Crystal	System	Theory	Remark	Log10 of the rate constant in cm³ molecule⁻¹ s⁻¹ (100 °C, high-pressure limit)	Log10 of the rate constant in cm³ molecule⁻¹ s⁻¹ (200 °C, high-pressure limit)	Log10 of the rate constant in cm³ molecule⁻¹ s⁻¹ (300 °C, high-pressure limit)	Log10 of the rate constant in cm³ molecule⁻¹ s⁻¹ (400 °C, high-pressure limit)
gas-phase reaction Ru(C2H5)Cp(CO)2 + Si(OH)(NH2)3 → Ru(OSi(NH2)3)Cp(CO)2 + C2H6	second reactant: a molecular model of a silanol on nitride; surface modeled: silicon nitride	transition-state theory with Eckart tunneling on r2SCAN-D4//ωB97X-D3(BJ)	not checked against measurements; another of the model's groups binds in the highest saddle, which may lie too low	-34.9	-31.3	-28.9	-27.1
the gas-phase oxidative addition Rh(acac)(cod) + CH3CH2I → Rh(C2H5)(acac)(cod)I	acac: acetylacetonate, cod: 1,5-cyclooctadiene	transition-state theory with Eckart tunneling on PBE0-D3(BJ)//ωB97X-D3(BJ)	the same calculation in ωB97M-V missed its lab check on rates; may be far slower at low pressure; backside and radical paths weren't searched	-34.1	-30.2	-27.6	-25.8
the gas-phase silylation Ru(acac)2(CO)2 + SiH2Cl2 → Ru(SiHCl2)(acac)(CO)2 + Hacac	Hacac: acetylacetone (enol), acac: acetylacetonate	transition-state theory with Eckart tunneling on PBE0-D3(BJ)//ωB97X-D3(BJ)	not checked against measurements; part of the path wasn't followed, so the barrier may be higher	-25.1	-23.1	-21.7	-20.7
exchange reaction ZrCl4(g) + GeH4(g) → ZrHCl3(g) + GeH3Cl(g)	-	transition-state theory with Eckart tunneling on PBE0-D3(BJ)//ωB97X-D3(BJ)	not checked against measurements	-32.0	-28.0	-25.3	-23.4
the gas-phase ligand exchange SiH3N(CH3)2 + Ga(CH3)3 → SiH2(CH3)(N(CH3)2) + GaH(CH3)2	-	transition-state theory with Eckart tunneling on ωB97M-V//ωB97X-D3(BJ)	not checked against measurements	-27.4	-24.9	-23.3	-22.2
the gas-phase ligand exchange MoH(O)2F + SiH4 → MoH2(O)2 + SiH3F	-	transition-state theory with Eckart tunneling on PBE0-D3(BJ)//ωB97X-D3(BJ)	not checked against measurements	-21.9	-20.1	-18.9	-18.0
formation of IrH(C2H5)I(PF3)3 from IrH(PF3)3 and CH3CH2I by gas-phase oxidative addition	-	transition-state theory with Eckart tunneling on r2SCAN-D4//ωB97X-D3(BJ)	the same calculation in ωB97M-V missed its lab check on rates; may be far slower at low pressure; backside and radical paths weren't searched	-24.2	-22.5	-21.4	-20.6
ScBr3 + GeH3 → ScBr2 + GeH3Br (abstraction, gas phase)	-	transition-state theory with Eckart tunneling on PW6B95-D3(BJ)//ωB97X-D3(BJ)	not checked against measurements; in ωB97M-V at 300 °C it's limited by the products' separation, so only an upper bound; a lower saddle may exist; overstated, as the saddle lies below the reactants	-19.9	-17.7	-16.3	-15.2
the gas-phase protolysis MoO2I2 + CH3CH(CH3)OH → MoO2(CH3CH(CH3)O)I + HI	-	transition-state theory with Eckart tunneling on PBE0-D3(BJ)//ωB97X-D3(BJ)	the same calculation in ωB97M-V missed its lab check on rates	-19.4	-18.7	-18.1	-17.7
gas-phase abstraction reaction of O atoms with Si(OCH3)4 to give Si(OCH2)(OCH3)3 and OH	-	transition-state theory with Eckart tunneling on ωB97M-V//ωB97X-D3(BJ)	-	-12.7	-12.5	-12.3	-12.2
exchange reaction NbI5(g) + SiH2Cl2(g) → NbHI4(g) + SiHCl2I(g)	-	transition-state theory with Eckart tunneling on r2SCAN-D4//ωB97X-D3(BJ)	not checked against measurements	-25.3	-23.3	-21.9	-21.0
homogeneous gas-phase step Al(N(CH3)2)3 + CH3 ⟶ CH4 + Al(CH3NCH2)(N(CH3)2)2	-	transition-state theory with Eckart tunneling on PBE0-D3(BJ)//ωB97X-D3(BJ)	-	-14.9	-14.5	-14.1	-13.9
gas-phase reaction SiH2IOH + H2O → SiH2(OH)2 + HI	-	transition-state theory with Eckart tunneling on ωB97M-V//ωB97X-D3(BJ)	this method missed its lab check on rates	-20.5	-19.1	-18.1	-17.4
abstraction reaction CuI(g) + SiCl3(g) → Cu(g) + SiCl3I(g)	-	transition-state theory with Eckart tunneling on r2SCAN-D4//ωB97X-D3(BJ)	not checked against measurements; overstated, as the saddle lies below the reactants	-9.9	-10.2	-10.6	-10.9
the gas-phase protolysis SiHCl(NH2)2 + NH3 → SiH(NH2)3 + HCl	-	transition-state theory with Eckart tunneling on PBE0-D3(BJ)//ωB97X-D3(BJ)	the same calculation in ωB97M-V missed its lab check on rates	-17.4	-16.7	-16.3	-16.0
Ir(acac)(CO)2 + AlH(CH3)2 → IrH(CO)2 + Al(acac)(CH3)2 (gas phase)	acac: acetylacetonate	transition-state theory with Eckart tunneling on r2SCAN-D4//ωB97X-D3(BJ)	not checked against measurements; a lower saddle may exist; overstated, as the saddle lies below the reactants	-9.5	-9.9	-10.7	-11.4
the gas-phase protolysis HfCl4 + (CH3)3CNH2 → Hf((CH3)3CNH)Cl3 + HCl	-	transition-state theory with Eckart tunneling on r2SCAN-D4//ωB97X-D3(BJ)	the same calculation in ωB97M-V missed its lab check on rates	-22.2	-20.6	-19.6	-18.8
exchange reaction TaH2F3(g) + SiH4(g) → TaH3F2(g) + SiH3F(g)	-	transition-state theory with Eckart tunneling on PW6B95-D3(BJ)//ωB97X-D3(BJ)	not checked against measurements	-21.3	-19.6	-18.5	-17.6
the gas-phase protolysis Sc(Me-amd)Cp2 + HCl → ScCp2Cl + HMe-amd	HMe-amd: N,N'-dimethylacetamidine, Me-amd: N,N'-dimethylacetamidinate	transition-state theory with Eckart tunneling on PBE0-D3(BJ)//ωB97X-D3(BJ)	the same calculation in ωB97M-V missed its lab check on rates; overstated, as the saddle lies below the reactants	-13.5	-13.8	-14.0	-14.1
exchange reaction WOF4(g) + In(CH3)3(g) → WO(CH3)F3(g) + In(CH3)2F(g)	-	transition-state theory with Eckart tunneling on r2SCAN-D4//ωB97X-D3(BJ)	not checked against measurements	-17.1	-16.6	-16.3	-16.1
gas-phase reaction of InF3 with CH3C(O)OH to form In(CH3C(O)O)F2 by proton transfer and HF elimination	-	transition-state theory with Eckart tunneling on r2SCAN-D4//ωB97X-D3(BJ)	the same calculation in ωB97M-V missed its lab check on rates; in ωB97M-V at 300 °C it's limited by collisions, so only an upper bound; overstated, as the saddle lies below the reactants	-9.5	-9.4	-9.4	-9.4
the gas-phase protolysis TiI4 + PH3 → Ti(PH2)I3 + HI	-	transition-state theory with Eckart tunneling on r2SCAN-D4//ωB97X-D3(BJ)	the same calculation in ωB97M-V missed its lab check on rates	-32.4	-28.2	-25.4	-23.4
gas-phase protolysis MnCp2 + HI → MnCpI + CpH	-	transition-state theory with Eckart tunneling on ωB97M-V//ωB97X-D3(BJ)	this method missed its lab check on rates; a ground state's spin is unsure	-16.4	-15.7	-15.2	-14.8
gas-phase reaction of AlH(CH3)2 with HN(CH3)2 to form Al(N(CH3)2)(CH3)2 by proton transfer and H2 elimination	-	transition-state theory with Eckart tunneling on PW6B95-D3(BJ)//ωB97X-D3(BJ)	the same calculation in ωB97M-V missed its lab check on rates	-14.5	-14.5	-14.5	-14.5
gas-phase reaction WOF4 + PH3 → WO(PH2)F3 + HF	-	transition-state theory with Eckart tunneling on r2SCAN-D4//ωB97X-D3(BJ)	the same calculation in ωB97M-V missed its lab check on rates	-28.6	-25.4	-23.2	-21.6
ligand-exchange reaction TaBr5 + Al(N(CH3)2)3 → Ta(N(CH3)2)Br4 + Al(N(CH3)2)2Br in the gas phase	-	transition-state theory with Eckart tunneling on ωB97M-V//ωB97X-D3(BJ)	not checked against measurements; in ωB97M-V at 300 °C it's limited by collisions, so only an upper bound; overstated, as the saddle lies below the reactants	-9.7	-9.7	-9.6	-9.8
gas-phase addition Rh(Me-amd)(CO)2 + Cl2 = Rh(Me-amd)Cl2(CO)2	Me-amd: N,N'-dimethylacetamidinate	transition-state theory with Eckart tunneling on ωB97M-V//ωB97X-D3(BJ)	this method missed its lab check on rates; spin-contaminated; may be far slower at low pressure	-17.7	-16.8	-16.2	-15.8
gas-phase ligand exchange MoH2(EtCp)2 + SiH3N(CH3)2 → MoH(N(CH3)2)(EtCp)2 + SiH4	-	transition-state theory with Eckart tunneling on PBE0-D3(BJ)//ωB97X-D3(BJ)	not checked against measurements; part of the path wasn't followed, so the barrier may be higher	-47.1	-40.8	-36.7	-33.8
abstraction reaction Ni(TMEDA)Cl2 + NH2 -> Ni(CH3N(CH3)CH2CHN(CH3)CH3)Cl2 + NH3 (gas phase)	tmeda: tetramethylethylenediamine	transition-state theory with Eckart tunneling on PW6B95-D3(BJ)//ωB97X-D3(BJ)	not checked against measurements; spin-contaminated	-24.6	-22.4	-20.9	-19.9
gas-phase reaction SiH3N(CH3)2 + CH3SH → SiH2(N(CH3)2)(SCH3) + H2	-	transition-state theory with Eckart tunneling on PBE0-D3(BJ)//ωB97X-D3(BJ)	the same calculation in ωB97M-V missed its lab check on rates	-33.9	-29.9	-27.2	-25.3
gas-phase protolysis Ru(C2H5)Cp(CO)2 + CH3OH → Ru(CH3O)Cp(CO)2 + C2H6	-	transition-state theory with Eckart tunneling on r2SCAN-D4//ωB97X-D3(BJ)	the same calculation in ωB97M-V missed its lab check on rates; part of the path wasn't followed, so the barrier may be higher	-35.1	-31.0	-28.3	-26.3
exchange reaction CrO2Cl2(g) + SiH2I2(g) → CrO2ClI(g) + SiH2ClI(g)	-	transition-state theory with Eckart tunneling on r2SCAN-D4//ωB97X-D3(BJ)	not checked against measurements	-29.8	-26.7	-24.7	-23.3